Simulation summary

r²SCAN+SOC predicts that the (11-20) surface of Mg$_{6}$Pd$_{2}$Cu (space group P-3m1) (4.6 Å slab) (remark: doubtful: it includes the strain energy of another functional's geometry) has a surface energy γ of 0.8 J m⁻².
DFT-r2SCAN gives the Ca$_\text{Y}^{0}$ defect in SrCa$_{2}$YSe$_{4}$ (space group P2/m) (vs. pure elements, 32 atoms/cell) a ΔE$_{f}$ of -0.7 eV.
mBEEF predicts that Hg substituting for Zn in Rh3Zn (space group I4/mmm) (1 in 8) (remark: doubtful: it includes the strain energy of another functional's geometry) has a substitution energy of 1.7 eV.
DFT-r2SCAN predicts that the (110) surface of ScAg$_{4}$ (space group I4/m) (13.8 Å slab) has a surface energy γ of 1.3 J m⁻².
LAK gives HfCrAl$_{6}$ (space group P4/mmm) a DOS within ~0.4 eV of E$_{F}$ of 0.298 states/eV per atom, a spin polarization ratio near the Fermi energy of -23.12 % and a largest local magnetic moment (spin contribution) of 3.022 Bohr magnetons.
DFT-PBEsol predicts that the Al$_\text{Ga}$ defect in FeCo$_{5}$Ga$_{2}$ (space group I4/mmm) (site fraction 1/8) has a substitution energy of -0.5 eV.
DD-RSH-CAM predicts that ZrGe2O6 (space group C2/c) has a calculated largest energy gap near the Fermi level of 8.192 eV and a calculated highest occupied to lowest unoccupied eigenvalue gap of 8.192 eV.
DFT-PBEsol predicts that Li$_{2}$MgZrSe$_{4}$ (space group P2/m) has a hole effective mass (harmonic mean over directions) of 0.386 m_e, a G$_{Hill}$ of 30.17 GPa, an aggregate Young's modulus Y (VRH) of 74.91 GPa, a Poisson's ratio (Hill) of 0.241, a longitudinal wave speed c$_{L}$ in a polycrystal of 4.376 km/s and a transverse sound velocity v$_{t}$ of the polycrystalline aggregate of 2.555 km/s.
DFT-r2SCAN predicts that the Va$_\text{O}^{0}$ defect (7-fold site) in K$_{2}$PdO$_{2}$ (space group Cmc2$_{1}$) (vs. pure elements, 30 atoms/cell) has a ΔE$_{f}$ of 3.4 eV.
HISS gives a slab model of the (001) surface of Au$_{2}$Cu$_{3}$Al$_{2}$ (thickness ≈ 13 Å, indices referred to the ordered cell, In substituted for the outermost Al) a DOS within ~0.2 eV of E$_{F}$ of 0.239 states/eV per atom.
DFT-HSE06 gives BaSrLa$_{2}$Co$_{4}$O$_{10}$ (space group I4/mmm) (remark: doubtful: it includes the strain energy of another functional's geometry) a formation enthalpy of -2.3 eV/atom.
DFT-PBEsol gives LaIrAuAl$_{5}$ (space group Imm2) a formation enthalpy of -0.7 eV/atom.
DFT-r2SCAN predicts that the Si$_\text{C}^{0}$ defect in GeSiCSn (space group I2$_{1}$2$_{1}$2$_{1}$) (vs. pure elements, 32 atoms/cell) has a ΔE$_{f}$ of 0.1 eV.
DFT-PBEsol gives the (110) surface of LaYRhCu (space group F-43m) (4.9 Å slab) a calculated band gap of 0.0 eV.
DFT-HSE06 predicts that the Pt$_\text{W}$ defect in strontium tungstate (space group C2/c) (site fraction 1/4) (remark: doubtful) has a calculated largest energy gap near the Fermi level of 1.657 eV.
DFT (LDA) predicts that Rh$_{3}$Ni$_{5}$ (space group Cmmm) (remark: doubtful) has a net magnetic moment μ of 0.1 μB per atom.